First-principles data

Task: estimate the r²SCAN result for the twin boundary on (50-51) in WC-type MoP (remark: not checked against measurements).
Answer: bulk work of separation W_sep for the same planes as the GB 5.29 J m-2